Calculated properties

Q: What does r²SCAN+U give for CrTiWO₆ (space group #102)?
A: The Cr c-axis RMS displacement at 298 K is 0.051 Å, the √⟨u_⊥c²⟩ of Cr at 298 K is 0.055 Å, the Ti c-axis RMS displacement at 298 K is 0.066 Å, the √⟨u_⊥c²⟩ of Ti at 298 K is 0.069 Å, the W c-axis RMS displacement at 298 K is 0.052 Å and the √⟨u_⊥c²⟩ of W at 298 K is 0.056 Å.

Task: estimate the DFT-r2SCAN result for C5A3 (pentacalcium trialuminate).
Answer: rms displacement of Ca along the a axis at 298 K 0.095 Å, √⟨u_b²⟩ of Ca at 298 K 0.093 Å, Ca c-axis RMS displacement at 298 K 0.084 Å, rms displacement of Al along the a axis at 298 K 0.070 Å, √⟨u_b²⟩ of Al at 298 K 0.069 Å and Al c-axis RMS displacement at 298 K 0.068 Å

Task: estimate the DFT-r2SCAN result for Ba₂BN₂F (space group #62).
Answer: rms displacement of N along the a axis at 298 K 0.122 Å, √⟨u_b²⟩ of N at 298 K 0.140 Å, N c-axis RMS displacement at 298 K 0.123 Å, rms displacement of F along the a axis at 298 K 0.121 Å, √⟨u_b²⟩ of F at 298 K 0.118 Å and F c-axis RMS displacement at 298 K 0.123 Å

Task: estimate the DFT-r2SCAN result for Ca₂ZrS₄ (space group #55).
Answer: rms displacement of Ca along the a axis at 298 K 0.098 Å, √⟨u_b²⟩ of Ca at 298 K 0.141 Å, Ca c-axis RMS displacement at 298 K 0.087 Å, rms displacement of Zr along the a axis at 298 K 0.117 Å, √⟨u_b²⟩ of Zr at 298 K 0.090 Å and Zr c-axis RMS displacement at 298 K 0.106 Å

Q: What does r²SCAN+U give for CoTi(PO₄)₂ (space group #2)?
A: The rms displacement of P along the a axis at 298 K is 0.076 Å, the √⟨u_b²⟩ of P at 298 K is 0.071 Å, the P c-axis RMS displacement at 298 K is 0.073 Å, the rms displacement of O along the a axis at 298 K is 0.090 Å, the √⟨u_b²⟩ of O at 298 K is 0.090 Å and the O c-axis RMS displacement at 298 K is 0.091 Å.

Task: estimate the DFT-r2SCAN result for ScCrS3 (space group R-3).
Answer: Sc c-axis RMS displacement at 298 K 0.082 Å, √⟨u_⊥c²⟩ of Sc at 298 K 0.081 Å, Cr c-axis RMS displacement at 298 K 0.073 Å, √⟨u_⊥c²⟩ of Cr at 298 K 0.072 Å, S c-axis RMS displacement at 298 K 0.085 Å and √⟨u_⊥c²⟩ of S at 298 K 0.081 Å

Q: What does DFT-r2SCAN give for ZnV₂S₄ (space group #46)?
A: The rms displacement of S along the a axis at 298 K is 0.079 Å, the √⟨u_b²⟩ of S at 298 K is 0.080 Å and the S c-axis RMS displacement at 298 K is 0.079 Å.

Q: What does DFT-r2SCAN give for BaCu(CO₃)F₂ (space group #176)?
A: The O c-axis RMS displacement at 298 K is 0.119 Å, the √⟨u_⊥c²⟩ of O at 298 K is 0.087 Å, the F c-axis RMS displacement at 298 K is 0.093 Å and the √⟨u_⊥c²⟩ of F at 298 K is 0.131 Å.

Task: estimate the DFT-r2SCAN result for RbScHBP₂O₉ (space group #2).
Answer: rms displacement of Rb along the a axis at 298 K 0.102 Å, √⟨u_b²⟩ of Rb at 298 K 0.126 Å, Rb c-axis RMS displacement at 298 K 0.125 Å, rms displacement of Sc along the a axis at 298 K 0.072 Å, √⟨u_b²⟩ of Sc at 298 K 0.078 Å and Sc c-axis RMS displacement at 298 K 0.078 Å

Q: What does DFT-r2SCAN give for K₂IrCl₅·H₂O (space group #62)?
A: The rms displacement of K along the a axis at 298 K is 0.197 Å, the √⟨u_b²⟩ of K at 298 K is 0.170 Å, the K c-axis RMS displacement at 298 K is 0.191 Å, the rms displacement of Ir along the a axis at 298 K is 0.115 Å, the √⟨u_b²⟩ of Ir at 298 K is 0.124 Å and the Ir c-axis RMS displacement at 298 K is 0.124 Å.

Task: estimate the DFT-r2SCAN result for AgAuP₃ (space group #12).
Answer: rms displacement of Ag along the a axis at 298 K 0.131 Å, √⟨u_b²⟩ of Ag at 298 K 0.133 Å, Ag c-axis RMS displacement at 298 K 0.165 Å, rms displacement of Au along the a axis at 298 K 0.088 Å, √⟨u_b²⟩ of Au at 298 K 0.122 Å and Au c-axis RMS displacement at 298 K 0.113 Å

Task: estimate the r²SCAN+rVV10 result for Cd₃Tl₂Sb₃ (space group #12).
Answer: rms displacement of Sb along the a axis at 298 K 0.134 Å, √⟨u_b²⟩ of Sb at 298 K 0.134 Å and Sb c-axis RMS displacement at 298 K 0.138 Å

Task: estimate the r²SCAN+rVV10 result for Am₄OBr₆ (space group #186).
Answer: Am c-axis RMS displacement at 298 K 0.128 Å, √⟨u_⊥c²⟩ of Am at 298 K 0.124 Å, O c-axis RMS displacement at 298 K 0.118 Å, √⟨u_⊥c²⟩ of O at 298 K 0.109 Å, Br c-axis RMS displacement at 298 K 0.137 Å and √⟨u_⊥c²⟩ of Br at 298 K 0.130 Å

Q: What does r²SCAN+rVV10 give for BaSr₂S₃ (space group #71)?
A: The rms displacement of S along the a axis at 298 K is 0.097 Å, the √⟨u_b²⟩ of S at 298 K is 0.099 Å and the S c-axis RMS displacement at 298 K is 0.097 Å.

Q: What does DFT-r2SCAN give for SrSi₂O₅ (space group #64)?
A: The rms displacement of Sr along the a axis at 298 K is 0.066 Å, the √⟨u_b²⟩ of Sr at 298 K is 0.070 Å, the Sr c-axis RMS displacement at 298 K is 0.098 Å, the rms displacement of Si along the a axis at 298 K is 0.055 Å, the √⟨u_b²⟩ of Si at 298 K is 0.055 Å and the Si c-axis RMS displacement at 298 K is 0.061 Å.

Task: estimate the DFT-r2SCAN result for Pb2CrO5 (space group C2/m).
Answer: rms displacement of Pb along the a axis at 298 K 0.116 Å, √⟨u_b²⟩ of Pb at 298 K 0.143 Å, Pb c-axis RMS displacement at 298 K 0.123 Å, rms displacement of Cr along the a axis at 298 K 0.099 Å, √⟨u_b²⟩ of Cr at 298 K 0.128 Å and Cr c-axis RMS displacement at 298 K 0.117 Å